First-principles data

Ag3AsS4 (space group P-43n), p-type conduction by r2SCAN+SOC (remark: The undoped crystal's own electrons and holes change the coefficient by 10 μV/K or more up to 10¹⁸ per cm³ at 600 K and up to 10¹⁹ at 900 K, and the second set's often at heavier doping and lower temperature too. Those values, of which some even have their sign reversed, hang on the gap, and on giving electrons and holes the same relaxation time. r2SCAN usually makes a gap too narrow. HSE06 gives these bands a gap of 1.38 eV) -> (PF/τ)_max (300 K) 26 ×10¹⁰ W/(m K² s), (PF/τ)_max (600 K) 48 ×10¹⁰ W/(m K² s), (PF/τ)_max (900 K) 58 ×10¹⁰ W/(m K² s)
CaBi2Ta2O9 (space group Cmc21), conduction electrons by r2SCAN+SOC -> peak thermoelectric power factor per relaxation time at 300 K for a thermopower magnitude of 100 μV/K or more 4.8 ×10¹⁰ W/(m K² s)
ZnIn2Te4 (space group P-42m), electrons by HSE06+SOC -> (PF/τ)_max (300 K) 6.8 ×10¹⁰ W/(m K² s), (PF/τ)_max (600 K) 20 ×10¹⁰ W/(m K² s), (PF/τ)_max (900 K) 36 ×10¹⁰ W/(m K² s)
Cu2SiS3 (space group Cmc21), p-type conduction by r2SCAN+SOC -> (PF/τ)_max (300 K) 7.2 ×10¹⁰ W/(m K² s), (PF/τ)_max (600 K) 24 ×10¹⁰ W/(m K² s), (PF/τ)_max (900 K) 41 ×10¹⁰ W/(m K² s)
Ba3Ge2B6O16 (space group P-1), conduction electrons by r2SCAN+SOC -> (PF/τ)_max (300 K) 3.2 ×10¹⁰ W/(m K² s), (PF/τ)_max (600 K) 8.5 ×10¹⁰ W/(m K² s), (PF/τ)_max (900 K) 14 ×10¹⁰ W/(m K² s)
Ba2Ag2ZnO2Se2 (space group Cmce), conduction electrons by HSE06+SOC -> (PF/τ)_max (300 K) 2.0 ×10¹⁰ W/(m K² s), (PF/τ)_max (600 K) 5.5 ×10¹⁰ W/(m K² s), (PF/τ)_max (900 K) 9.6 ×10¹⁰ W/(m K² s)
NaBrO3 (space group P213), p-type conduction by r2SCAN+SOC (remark: The holes are so heavy that they may hop rather than move in bands, which the calculation assumes) -> (PF/τ)_max (300 K) 15 ×10¹⁰ W/(m K² s), (PF/τ)_max (600 K) 12 ×10¹⁰ W/(m K² s), (PF/τ)_max (900 K) 9.6 ×10¹⁰ W/(m K² s)
Sr3WO6 (space group Cc), holes by HSE06 (remark: The holes are so heavy that they may hop rather than move in bands, which the calculation assumes) -> (PF/τ)_max (300 K) 1.3 ×10¹⁰ W/(m K² s), (PF/τ)_max (600 K) 1.5 ×10¹⁰ W/(m K² s), (PF/τ)_max (900 K) 1.9 ×10¹⁰ W/(m K² s)
In2MoO6 (space group P42/mnm), p-type conduction by r2SCAN+SOC (remark: The undoped crystal's own electrons and holes change the coefficient by 10 μV/K or more up to 10¹⁸ per cm³ at 900 K, and the second set's often at heavier doping and lower temperature too. Those values hang on the gap, and on giving electrons and holes the same relaxation time. r2SCAN usually makes a gap too narrow. HSE06 gives these bands a gap of 2.32 eV) -> (PF/τ)_max (300 K) 5.2 ×10¹⁰ W/(m K² s), (PF/τ)_max (600 K) 14 ×10¹⁰ W/(m K² s), (PF/τ)_max (900 K) 22 ×10¹⁰ W/(m K² s)
AlSb (space group F-43m), holes by r2SCAN+SOC -> (PF/τ)_max (300 K) 5.5 ×10¹⁰ W/(m K² s), (PF/τ)_max (600 K) 19 ×10¹⁰ W/(m K² s), (PF/τ)_max (900 K) 41 ×10¹⁰ W/(m K² s)
half-Heusler DyNiSb, p-type conduction by r2SCAN+SOC (remark: The undoped crystal's own electrons and holes change the coefficient by 10 μV/K or more up to 10¹⁹ per cm³ at 600 K and up to 10²⁰ at 900 K, and the second set's often at heavier doping and lower temperature too. Those values hang on the gap, and on giving electrons and holes the same relaxation time. In the DFT code and without spin-orbit coupling, HSE06 gives these bands a gap of 0.45 eV) -> (PF/τ)_max (300 K) 9.9 ×10¹⁰ W/(m K² s), (PF/τ)_max (600 K) 28 ×10¹⁰ W/(m K² s), (PF/τ)_max (900 K) 49 ×10¹⁰ W/(m K² s)
LaInS3 (space group Pnma), p-type conduction by r2SCAN+SOC (remark: The undoped crystal's own electrons and holes change the coefficient by 10 μV/K or more up to 10¹⁸ per cm³ at 900 K, and the second set's often at heavier doping and lower temperature too. Those values hang on the gap, and on giving electrons and holes the same relaxation time. r2SCAN usually makes a gap too narrow. HSE06 gives these bands a gap of 1.79 eV) -> (PF/τ)_max (300 K) 16 ×10¹⁰ W/(m K² s), (PF/τ)_max (600 K) 30 ×10¹⁰ W/(m K² s), (PF/τ)_max (900 K) 37 ×10¹⁰ W/(m K² s)